DFT results

Crystal  Symmetry  Theory  Remark  ΔE_mix vs. Cmcm BaNiGa2 and Cmcm BaCoGa2 [meV per atom]
Ba4CoNi3Ga8  #8  HISS  doubtful: it includes the strain energy of another functional's geometry  -1.121